DFT (PBEsol) gives Sc3SbTe2 in R-3m a shear modulus G of 38 GPa and an elastic modulus of 98 GPa.
r2SCAN+rVV10 predicts that the (100) facet of Sc₂Al₃ in #43 has a workfunction of 3.82 eV.
r2SCAN+D4 gives bismuth oxyselenide in #139 a net spin moment of 0.00 μB/atom.
DFT (r2SCAN) gives the (110) facet of LaMoO₄ in #14 (remark: perhaps lowered by a distortion) a surface energy γ of 0.73 J/m².